crystal	symmetry	observed	functional	remark	result
TiCr2La2RaO9	Cmmm	-	r²SCAN+U	-	conduction-band density-of-states effective mass 10 m_0; NC (300 K) 8.4e+20 per cm³; splitting between the lowest CB and the next like-spin CB 0.14 eV; mh 4.5 m_0; m*_DOS,h 5.3 m_0; NV (300 K) 3.1e+20 per cm³
LaNaK2Br6	P21/c	-	DFT-HSE06	-	calculated bandgap energy 5.77 eV
AgTl2NaF6	R3	-	DFT-r2SCAN	-	electron effective mass 1.20 m_0
FeAcPH	P4/nmm	-	DFT-r2SCAN	-	6d-projected electron count per Ac site in the occupied bands 2.1; 5f-projected electron count per Ac site in the occupied bands 0.5; occupied Ac 5f band centre relative to EF -3.46 eV; 3d-projected electron count per Fe site in the occupied bands 6.7; occupied Fe 3d band centre relative to EF -2.90 eV; 3p-projected electron count per P site in the occupied bands 3.9
MnAg3F7	Cm	-	DFT-HSE06	-	calculated bandgap energy 1.01 eV
Ni4MgO8	R-3m	-	r²SCAN+U	-	dE_g/dP -28.5 meV/GPa; calculated band gap volume deformation potential 3.42 eV; calculated V(∂Eg^dir/∂V) 3.59 eV; d ln μ/d ln V of the magnetic moment μ -0.19; incompressibility K 120 GPa
YCe3N4	Cmmm	-	DFT-r2SCAN	-	wavelength of the reflectance dip 440 nm; reflectivity at the dip 24 %
Sn2Pt2VSc	Pmn21	-	DFT-r2SCAN	-	5s-projected electron count per Sn site in the occupied bands 1.4; occupied Sn 5s band center relative to the valence band maximum -7.69 eV; 5p-projected electron count per Sn site in the occupied bands 3.0; occupied Sn 5p band center relative to the valence band maximum -2.91 eV
Mn4CaO8	R-3m	-	r²SCAN+U	-	average Bader charge of Ca 1.65 e; average Bader charge of Mn 1.86 e; average Bader charge of O -1.14 e
ScCaAs	P4/nmm	-	DFT-r2SCAN	-	(ρλ)_max (worst transport axis) 123 ×10⁻¹⁶ Ω m²
Al2Cu5Si	Pbam	-	DFT-r2SCAN	-	3d-projected electron count per Cu site in the occupied bands 9.7; occupied Cu 3d band centre relative to EF -3.99 eV; 3p-projected electron count per Al site in the occupied bands 2.7; occupied Al 3p band centre relative to EF -4.56 eV; 3p-projected electron count per Si site in the occupied bands 3.2; occupied Si 3p band centre relative to EF -4.81 eV
GdPtSn	Pnma	-	DFT-r2SCAN	-	d ln μ/d ln V of the magnetic moment μ 0.02; incompressibility K 114 GPa
CuH10P4O16	P-1	-	r²SCAN+U+rVV10	-	volume 9.2 Å^3/atom
Sn3MnBr8	R-3m	-	r²SCAN+U+rVV10 shifted to the HSE06 gap	-	ordinary-ray index of refraction at a wavelength of 589 nm 2.40; refractive index nc at 589 nm 2.28
TiCu2AgS4	I-42m	-	DFT-r2SCAN	-	average Bader volume of Ag 20.6 Å3; average Bader volume of Cu 13.4 Å3; average Bader volume of Ti 10.6 Å3; average Bader volume of S 25.0 Å3
BiAcK2S4	P2/m	-	r²SCAN+rVV10	-	effective mass of holes in the a direction 0.57 m_0; b-axis hole mass mh,b 4.7 m_0; hole effective mass perpendicular to the ab plane 35 m_0
PtPd4Mn	Cmmm	-	DFT-r2SCAN	-	nearest-neighbour Mn–Pd distance 2.73 angstrom; nearest-neighbour Pd–Pt distance 2.75 angstrom
C2H12N6O6S2Zn	Fdd2	-	DFT-HSE06	-	calculated bandgap energy 6.32 eV
rock-salt YTe	-	-	r²SCAN+rVV10	-	single-crystal elastic constant C11 175 GPa; single-crystal elastic constant C12 16.1 GPa; single-crystal elastic constant C44 9.3 GPa
WCaBO5	C2/c	-	r²SCAN+U	-	net magnetic moment μ 0.00 μ_B/atom
ZnRuNiNb	I-4m2	-	DFT-r2SCAN	-	Vzz(Zn) 0.01 ×10²¹ V/m²
C22H24N2O8	P-1	-	r²SCAN+rVV10	-	electron effective mass 5.90 m_0
Sc2SbS	R-3m	-	DFT-r2SCAN	-	Sc 3d PDOS at EF (states/eV/Sc atom) 0.77; Sb 5s PDOS at EF (states/eV/Sb atom) 0.006; Sb 5p PDOS at EF (states/eV/Sb atom) 0.14; S 3p PDOS at EF (states/eV/S atom) 0.051
PbMnRh2	Fm-3m	-	DFT-r2SCAN	-	4d-projected electron count per Rh site in the occupied bands 8.5; occupied Rh 4d band centre relative to EF -2.71 eV; 3d-projected electron count per Mn site in the occupied bands 5.5; occupied Mn 3d band centre relative to EF -3.16 eV; 6s-projected electron count per Pb site in the occupied bands 1.5; occupied Pb 6s band centre relative to EF -10.08 eV
Hf2Ti3Cu2	R3m	-	DFT-r2SCAN	-	volume 17.0 Å^3/atom
YNiO3	R-3c	YNiO3 (monoclinic perovskite, P21/c): ordered moment 1.4 μB (for Ni, Ni2+ site of charge-disproportionated structure)	DFT-HSE06	-	largest sphere-integrated Ni moment magnitude 1.15 Bohr magnetons
TiRh2Cd	P4/mmm	-	DFT-r2SCAN	-	ΔEf -0.67 eV atom⁻¹
Na5RuO5	C2/m	-	DFT-r2SCAN	-	spacing between the uppermost valence band and the next one of like spin 0.16 eV
FeCu2Br6	C2/c	-	r²SCAN+U+rVV10	-	net magnetic moment μ 0.44 μ_B/atom
GaRhYCa	Amm2	-	DFT-r2SCAN	metallic, and in good metals electrons carry most of the heat	B/G 2.76; longitudinal acoustic velocity 4.15 km/s; transverse sound velocity 2.05 km/s; mean sound speed 2.30 km/s; θ_Debye 240 K; minimum lattice thermal conductivity κ_min 0.56 W/m·K
Y3GeN2	P63/mmc	-	DFT-r2SCAN	-	2p-projected electron count per N site in the occupied bands 4.1; occupied N 2p band centre relative to EF -3.53 eV
SnBaAs2	I4/mcm	-	r²SCAN+rVV10	-	volume 28.1 Å^3/atom